Compound & Space group & Case & Method & Remark & Result \\
\hline
alpha-germanium selenide & Pnma & Al replacing Ge & r2SCAN+rVV10 with HSE06 band edges & this method missed its lab check on levels & ZPL energy for hole capture by the -1 charge state 0.75 eV; Franck–Condon shift for hole capture at charge -1 0.43 eV; mean energy of the phonons coupled to hole capture by a centre of charge -1 12 meV; lower-bound estimate of the Huang–Rhys parameter S for hole trapping in charge state -1 35.2; classical barrier ΔE_b for non-radiative hole capture in the -1 charge state 0.06 eV \\
reaction SiBr2Cl* → SiBr2* + Cl* on Si-terminated ZrSi2(021) (axes c < a < b) & - & - & RPBE//rev-vdW-DF2 & the saddle has no imaginary mode on a rigid slab; the surface itself rearranges & forward barrier E_a,fwd, referenced to the adsorbed reactant 0.74 eV \\
the gas-phase dissociative ionization e⁻ + HfCl2(OH)2 → HfCl(OH)2⁺ + Cl + 2 e⁻ & - & - & B2GP-PLYP-D3(BJ)//ωB97X-D3(BJ) & not checked against measurements & thermodynamic threshold energy at 0 K 12.22 eV \\
amorphous ternary oxide containing indium and gallium in a mole ratio of 2 to 1 & - & O atom (bonded to 2 In and 1 Ga at 2.04 to 2.16 Å), defect-free, melt-quenched sample 1 & LAK on r2SCAN geometries & such values missed their lab check; a learned potential made the glass & ¹⁷O C_Q 3.58 MHz \\
amorphous SiO2 with a methylated surface, used as a model of SiOCH, having 2.8 Si-CH3 and 1.4 OH per square nanometer & - & reaction iPrOH → OiPr* + H* (by O-H scission, opening one of the surface's Si-O bonds; iPrOH = isopropanol), 1.45 nm² supercell, gas pressure 10 Pa & transition-state theory on optB88-vdW//r2SCAN+rVV10 & r2SCAN+rVV10 missed its lab check on sticking probabilities; one patch of a glass that a learned potential made; the product can fall back, so it assumes a further step that takes 1 s; the slab may have a lower form; with estimated vibrations & log10 of the net rate per site in s⁻¹ at 150 °C, for this reaction in the absence of competing ones -11.5; log10 of the net rate per site in s⁻¹ at 250 °C, for this reaction in the absence of competing ones -12.0; log10 of the net rate per site in s⁻¹ at 350 °C, for this reaction in the absence of competing ones -12.4; log10 of the net rate per site in s⁻¹ at 450 °C, for this reaction in the absence of competing ones -12.7 \\
tetragonal (P42/nmc) ZrO2 with Be on 3.12% of the cation sites and compensating vacancies on 1.56% of the O sites & - & clamped to the polar phase's (001) plane at -2% biaxial strain, in its own lowest orientation, one quasi-random Zr31BeO63 cell & r2SCAN+rVV10 & - & cell volume per cation 32.84 Å³; mean in-plane stress (tensile positive) -5.9 GPa \\
TaN & P-6m2 & WC-type structure, in compression along [10-10], other stresses relaxed & RPBE & not checked against measurements & ideal compressive strength (first maximum of the true stress) 99.2 GPa; compressive strain (L_0 − L)/L_0 at the stress peak 16.6 % \\
H out-diffusion at Si-terminated IrSi(011) & - & axes b < a < c, 1.3 H atoms/nm², from its most stable site up to 2.15 Å deep to that on the surface, no tunneling & r2SCAN+rVV10 + harmonic transition-state theory on rescaled rev-vdW-DF2 geometries and vibrations & not checked against measurements & rate constant at 200 °C expressed as log₁₀(k/s⁻¹) 9.0; rate constant at 300 °C expressed as log₁₀(k/s⁻¹) 9.7; rate constant at 400 °C expressed as log₁₀(k/s⁻¹) 10.2 \\